DFT results

Pb2SnSTe2 (P3m1, #156) was studied in LDA (remark: without LO-TO splitting), where its highest zone-center phonon equals 180 cm-1. Within HSE06, SrYAl4 (F-43m, #216) (-0.5% biaxial strain in the (110) plane) (remark: without LO-TO splitting) is found to have a highest zone-center phonon of 349 cm-1.